Within DFT-LDA, Mo2SSe2Te (P3m1, #156) (P3m1 order with 27% unlike pairs) (remark: doubtful: it includes the strain energy of another functional's geometry) is found to have a ΔE relative to the P3m1 ordered structure (31% unlike pairs) of -2.775 meV per atom.